NiNb2S6 in C2/m, isolated sheet, 2L / rVV10 / mean density of states in a window of roughly ±0.2 eV centred on E_F 0.189 states/eV per atom
(0001) hexagonal Gd2O3 surface in P-3m1, thickness t = 5.8 Å / PBEsol / conduction band minimum below the vacuum level 2.92 eV [expt.: Gd2O3 (Ia-3): electron affinity 2.5 eV]
VPtSSe3 in Cm / rVV10 / total magnetic moment per atom 0.16 μ_B/atom
Cu3Zn in C2/m, neutral Zn vacancy defect, 32-atom supercell / LDA / mean density of states in a window of roughly ±0.4 eV centred on E_F 0.275 states/eV per atom
In2Ga6N7As in P3m1, neutral In vacancy defect (site 1 of 2), 48-atom supercell, elemental reference states / HSE06 (remark: doubtful: it includes the strain energy of another functional's geometry) / E_f 5.09 eV
Ti5Hf2C2N5 in C2/m, neutral Hf-on-Ti antisite (site 1 of 3), 42-atom supercell / PBEsol / mean density of states in a window of roughly ±0.4 eV centred on E_F 0.326 states/eV per atom
(010) RbAgH2Br4 surface in I222, thickness t = 4.0 Å / HISS / conduction band minimum below the vacuum level 2.10 eV
chalcopyrite CdSiAs2, Fe on the Si site, dopant: Fe, 25% / N12 (remark: doubtful: the moment doesn't fit the electron count, so bands are partly filled on this k-mesh) / total spin magnetic moment of the cell 2.209 Bohr magnetons / maximum local spin moment 2.102 Bohr magnetons
NiGaSn in F-43m, Ge on the Ga site, 1/8 substitution / vdW-DF3-opt2 / mean density of states in a window of roughly ±0.4 eV centred on E_F 0.361 states/eV per atom
W2Mo3S9Se in Cm, isolated sheet, 1L / HISS+SOC (remark: doubtful) / conduction band minimum below the vacuum level 4.10 eV
D019 MoIr3, Cu on the Ir site, 1/18 substitution / HSE12s / mean density of states in a window of roughly ±0.4 eV centred on E_F 0.504 states/eV per atom
BaSrZnSeO6 in F-43m / BEEF-vdW / bulk modulus 114 GPa
Hf3N2O3 in Cm, P on the N site (site 1 of 4), 1/8 substitution / vdW-DF2 (remark: doubtful: it includes the strain energy of another functional's geometry) / substitution energy E_sub 4.20 eV
Zr2GaSb3 in P-4m2, Sn on the Ga site, 1/4 substitution / r2SCAN+SOC / substitution energy E_sub 0.42 eV
YAgS2 in P3m1 / SCAN+rVV10 / calculated E_g 2.45 eV
(110) WMo2Cr surface in F-43m, thickness t = 6.5 Å / PBEsol / maximum local spin moment 0.848 Bohr magnetons